Simulation summary

Li$_{2}$PbSnSeS$_{3}$ (Cm, monoclinic) was studied in r²SCAN, where its effective mass of electrons at an angle of 2° to the normal of the (100) plane equals 0.29 m_e, its electron m* (∥ b) equals 0.73 m_e and its effective electron mass at 2° to the c direction equals 1.5 m_e.
Within r²SCAN, Ba$_{6}$Fe$_{8}$S$_{15}$ (barium iron sulfide) (I4/m, tetragonal) is found to have an electron effective mass in the ab plane of 8.3 m_e and an electron effective mass along c of 3.5 m_e.
NdTiO$_{3}$ (neodymium titanium oxide) (Pnma, orthorhombic) was studied in r2SCAN+U, where its electron effective mass along c equals 1.6 m_e, its electron effective mass along the a axis equals 2.5 m_e and its electron m* (∥ b) equals 3.9 m_e.
Within r²SCAN, Ca$_{3}$BeON$_{2}$ (P4/mmm, tetragonal) is found to have an electron effective mass in the ab plane of 0.47 m_e and an electron effective mass along c of 0.33 m_e.
Within r²SCAN, KHf$_{2}$(PO$_{4}$)$_{3}$ (R$\bar{3}$c, rhombohedral) is found to have an electron effective mass in the ab plane of 8.7 m_e and an electron effective mass along c of 2.5 m_e.
Within r2SCAN+rVV10, Tl2HgAuCl6 (C2/m) is found to have an electron m* (∥ b) of 2.5 m_e and an effective electron mass at 3° to the c direction of 6.8 m_e.
Within r2SCAN+U, MgMn$_{4}$O$_{8}$ (magnesium manganese oxide) (P$\bar{1}$, triclinic) is found to have a m$_{e}$* at 2° from [011] of 0.96 m_e, a m$_{e}$* at 3° from [01$\bar{1}$] of 1.7 m_e and an electron effective mass perpendicular to the bc plane of 34 m_e.
MgNiSnO$_{4}$ (magnesium nickel tin oxide) (Imma, orthorhombic) was studied in r2SCAN+U, where its electron m* (∥ b) equals 0.32 m_e, its electron effective mass along c equals 0.33 m_e and its electron effective mass along the a axis equals 0.36 m_e.
KSbS2 (C2/c) was studied in r2SCAN+rVV10, where its electron effective mass along a direction 5° from [100] equals 0.41 m_e, its electron m* (∥ b) equals 0.44 m_e and its electron effective mass at 5° from the normal to the ab plane equals 4.8 m_e.
2H-LiNbSe$_{2}$ was studied in r²SCAN, where its electron effective mass in the ab plane equals 0.70 m_e and its electron effective mass along c equals 0.47 m_e.
Na$_{2}$MnPd$_{2}$O$_{6}$ (sodium manganese palladium oxide) (C2/m, monoclinic) was studied in r2SCAN+U, where its electron effective mass perpendicular to the bc plane equals 1.4 m_e, its electron m* (∥ b) equals 1.6 m_e and its electron effective mass along c equals 2.9 m_e.
Within r²SCAN, BaPuO4(OH)·H2O (P-1) is found to have an effective electron mass along a direction 13° from [010] of 9.8 m_e and an electron effective mass at 14° from the normal to the ab plane of 32 m_e.